Computed values

hexagonal TiRhSn [P6$_{3}$/mmc], on the lattice of TiRhGe by DFT-LDA -> density of states within about 0.2 eV of the Fermi level 0.632 states/eV per atom